formula, symmetry, case, theory, result
MgCdZn2Sb4, P21, "temperature: 300, mass of: Cd, mass: 65.4", "Boltzmann equation in r2SCAN, with Cd's mass set to 65.4", "Tr(κph)/3 at T = 300 K from the phonon Boltzmann equation at the r2SCAN level, with one atomic species assigned a different mass 1.86 W/m-K; lattice thermal conductivity along the most conductive direction at 300 K (BTE, r2SCAN, atomic mass of one element changed) 1.95 W/m-K; lattice thermal conductivity along the least conductive direction at 300 K (BTE, r2SCAN, one element's atomic mass modified) 1.71 W/m-K; lattice thermal conductivity anisotropy κ_max/κ_min at 300 K with one element's mass changed (BTE, r2SCAN) 1.14; isotopically pure average lattice thermal conductivity at 300 K (r2SCAN, BTE, one element's mass changed) 1.86 W/m-K; mean relative phonon linewidth at 300 K (BTE, r2SCAN, one element's mass changed) 3.38 %"
Al4Na2O7, P-3, -, r²SCAN, cell volume per atom 10.3 Å3/atom
Ir6RuTi, Fm-3m, -, r²SCAN, ratio of the second-largest to the largest principal plasma energy 1; solar absorptivity of a planar surface 28 %; daylight transmittance at a film thickness of 10 nm 9 %; LSPR quality factor −ε′/ε″ (λ = 633 nm) 0.13; reflectance (633 nm) 67 %; 633 nm reflectivity contrast between light polarizations 0 points
AgSe, F-43m, "wavelength: 633, thickness: 10", "r2SCAN, for the best-conducting or the mean polarisation", first plasmon energy Ep (best-conducting or mean polarisation) 2.77 eV
rutile platinum(IV) oxide, -, (2 1 0) facet, r²SCAN, surface energy σ 1.52 J/m^2
Ti3MgN4, Pm-3m, spin-orbit: if heavy, "phonons alone in r2SCAN, at 300 K", "ρph(300 K) from r2SCAN with any SOC correction 22.77 μΩ-cm; electron λ_mfp (300 K, r2SCAN, any SOC correction applied) 5.1 nm"
NbAlBe2O6, R-3, temperature: 600, r²SCAN, "largest principal value of the r2SCAN BTE lattice thermal conductivity tensor at 600 K 7.45 W/m-K; r2SCAN-BTE orientationally averaged lattice thermal conductivity at 600 K in the isotopically pure limit 7.03 W/m-K; four-phonon scattering fraction for heat-carrying modes at 600 K from the Boltzmann transport equation with r2SCAN 7.0 %; r2SCAN BTE mean free path Λ50 at 50% thermal conductivity accumulation at 600 K 16.5 nm; lattice contribution to the thermal conductivity along a at 600 K (Boltzmann transport, r2SCAN functional) 7.45 W/m-K; κL along b at 600 K (r2SCAN, phonon BTE) 7.45 W/m-K"
GaKSi7Te12, P1, -, HSE06, net magnetic moment μ 0.00 μB/atom